Crystal; System; Functional; Remark; Result
low-density a-InGaZnO4 model with ρ = 5.53 g·cm⁻³; "Ga atom (with a share of the trapped electrons; neighbours O at 1.84, 1.84, 1.86 and 1.89 Å; nearest metal Ga at 2.70 Å; 2.25 Å from the defect) at an O vacancy (charge 0; the missing O was bonded to 1 In, 1 Ga and 2 Zn; nearest metals In at 1.9 Å, Zn at 2.0 Å, Zn at 2.2 Å, Ga at 2.3 Å and Zn at 3.6 Å)"; r²SCAN; "not checked against measurements; a learned potential made the glass; with the core hole its sign may differ"; "initial-state gallium 1s core-electron binding energy minus its mean value in the film without defects 0.08 eV; initial-state Ga 1s core-level binding energy shift relative to the same atom in the defect-free structure 0.00 eV"
SiO2(101) surface in the α-cristobalite phase with a silanol number of 4.9 OH/nm² (single silanols); "etch step (*O)3HfF + HCl(g) → (*O)2HfClF···*OH (HCl adding across the Hf-O back bond; Hf in place of the reacting Si atom), 1.63 nm² cell"; HSE06-D3(BJ)//r2SCAN+rVV10; not checked against measurements; "reaction energy from separated reactants to product -0.68 eV; reaction energy from separated reactants to product at the most favorable site found -0.98 eV"